Computed values

Crystal; Symmetry; Theory; Remark; Energy of formation [eV per atom]
Fe2Ga3; P-3m1; RPA@PBEsol; doubtful: it includes the strain energy of another functional's geometry; -0.2
In3AsSb2; P3m1; r²SCAN; -; -0.3